First-principles data

At the RPBE on r²SCAN+rVV10 geometries level, one Na atom on free-standing monolayer 1H-MoS2 with two neighbouring empty S columns (remark: the same calculation in r2SCAN+rVV10 missed its lab check) shows an energy relative to the free atom (at the transition state for passing through) of 1.91 eV and an energy relative to an adatom on the pristine sheet (at the transition state for passing through) of 2.78 eV.
According to RPBE on r²SCAN+rVV10 geometries, W/1H-MoSe2 free-standing monolayer with a four-Se vacancy cluster made of two adjacent empty columns (one W atom) (remark: the same calculation in r2SCAN+rVV10 missed its lab check) has an energy relative to the free atom (at the transition state for passing through) of -4.98 eV and an energy relative to an adatom on the pristine sheet (at the transition state for passing through) of -4.00 eV.
According to HSE06+rVV10 on r²SCAN+rVV10 geometries, Zn single atom on pristine 1T-phase HfS2 monolayer, free-standing (remark: the same calculation in r2SCAN+rVV10 missed its lab check; may not be converged) has an energy relative to the free atom (at the transition state for passing through) of 3.50 eV.
At the HSE06+rVV10 on r²SCAN+rVV10 geometries level, one Mo atom on free-standing pristine monolayer GaS (remark: the same calculation in r2SCAN+rVV10 missed its lab check; the top is a crossing of two electronic states; the highest hop lies on one face, not in the crossing) shows an energy relative to the free atom (at the transition state for passing through) of -0.26 eV.
At the rev-vdW-DF2 on r²SCAN+rVV10 geometries level, Pt single atom on pristine 1T-phase HfS2 monolayer, free-standing (remark: the same calculation in r2SCAN+rVV10 missed its lab check; may not be converged) shows an energy relative to the free atom (at the transition state for passing through) of -2.46 eV.
At the rev-vdW-DF2 on r²SCAN+rVV10 geometries level, lone tungsten adatom on suspended monolayer graphene with a subnanometre one-ring pore (six C atoms removed) whose 6 edge atoms are each capped by one fluorine atom (remark: the same calculation in r2SCAN+rVV10 missed its lab check; the highest hop lies on one face, not in the crossing) shows an energy relative to the free atom (at the transition state for passing through) of -0.51 eV and an energy relative to an adatom on the pristine sheet (at the transition state for passing through) of 0.16 eV.
According to r²SCAN+rVV10, one Fe atom on free-standing 1H-MoS2 single layer with one column of S (upper and lower) substituted by O (remark: this method missed its lab check) has an energy relative to the free atom (at the transition state for passing through) of 1.23 eV, an energy relative to bulk Fe (at the transition state for passing through) of 6.12 eV and an energy relative to an adatom on the pristine sheet (at the transition state for passing through) of 3.31 eV.
At the RPBE on r²SCAN+rVV10 geometries level, one Mo atom on a perfect, vacancy-free 1H-MoSe2 ML sheet (freestanding) (remark: the same calculation in r2SCAN+rVV10 missed its lab check) shows an energy relative to the free atom (at the transition state for passing through) of 0.10 eV.